DFT results

compound; system; method; remark; result
NO on fluorinated anatase TiO₂(101) (5.2 terminal and 5.2 bridging F per nm²); molecularly adsorbed at 0.86 per nm²; RPBE-D3//r2SCAN+rVV10; "not checked against measurements; the gap nearly closes, so it's sensitive to the cell and method"; adsorbate binding energy E_b (more negative = stronger binding) -0.42 eV
α-alumina; O interstitial paired with an Y-for-Al substitution, charge +2, spin 1, about C1 symmetry, nucleus: O with 1 O at 1.38 Å and 3 Al at 1.88 to 2.04 Å, 5.26 Å from the atom with the most spin; r2SCAN on HSE06 geometries; -; "¹⁷O quadrupolar coupling constant C_Q -16.2 MHz; net unpaired spin inside the atomic Voronoi polyhedron 0.062 electrons"
reaction Ti(N(CH3)2)2Cl2* → Ti(N(CH3)2)Cl2* + N(CH3)2* on Si-terminated C54-TiSi2(111) precovered with 8.8 Cl per nm²; slab cell with a surface area of 1.36 nm²; r2SCAN+rVV10//rev-vdW-DF2; "the same calculation in rev-vdW-DF2 missed its lab check on clean surfaces' barriers; the surface itself rearranges; counts from the reactant's rearranged layer; the top may be too high, as its layer is in a higher form than the reactant's; the search may have missed a lower arrangement of the layer; may include a further rebuilding of the surface; DFT didn't follow the whole path; it binds differently on the clean surface"; coverage-induced shift of the transition-state energy from its clean-surface value, both relative to the gas phase 5.03 eV
adsorbed N atom on the W(100) surface; nitrogen in the energetically favored site, area density 1.2 nm⁻²; BEEF-vdW on rescaled rev-vdW-DF2 geometries; the same calculation in rev-vdW-DF2 missed its lab check on pure metals; nitrogen adsorption energy ΔE_ads referenced to NH₃(g) − 3/2 H₂(g) (negative values are exothermic) -1.11 eV
second intermediate in the aqueous cleavage of the Si-O bond of SiF3-OAl(OH)3⁻ (a cluster model of a silicate of Al) by water (helped by H3PO4); "3 further explicit waters, etchant at 1 mol/L, associative path; at this point: adduct"; B3LYP-D4/C-PCM; -; r(Si–O_leaving) 1.705 Å
the aqueous conversion of [RuO2(H2PO4)(OH)(H2O)] (trigonal bipyramidal, singlet, ligand bound by 1 phosphoryl O, protonated at phosphoryl O ×2) to [RuO(HPO4)(OH)2] (square pyramidal, singlet, ligand bound by 2 phosphoryl O, protonated at phosphoryl O); "balanced by liquid water; ligand, in any protonation state: phosphate"; r2SCAN-D4/SMD//B3LYP-D4 with no outer waters; "not checked against measurements; a closed shell was kept, though an open one is lower"; standard Gibbs energy difference (products − reactants) at 25 °C 4.3 kJ mol⁻¹
the gas-phase dissociative ionization e⁻ + TePhCl → TePh⁺ + Cl + 2 e⁻; -; PBE0-D3(BJ)//ωB97X-D3(BJ); not checked against measurements; reaction threshold energy from thermochemistry at 0 K 10.44 eV
amorphous SiO2 with one OH group to six Si (modelled as Si36O75H6); reaction Si-OH + CH3OH → Si-OCH3 + H2O of one molecule with one Si-OH bond, at one 1.61 Å bond picked for a low transition state, with the attacked Si bonded to 4 O, and the leaving O to 1 H and 1 Si at an angle of 120° to the bond; r2SCAN on r2SCAN+rVV10 geometries; "barely checked against measurements; the glass is a bond-switching model; probably about 0.2 eV too low, to judge by coupled cluster on molecules"; "ΔE‡ (relative to the separated gas molecule and glass) 0.82 eV; reaction barrier measured from the molecule's most stable state beside the bond 0.92 eV"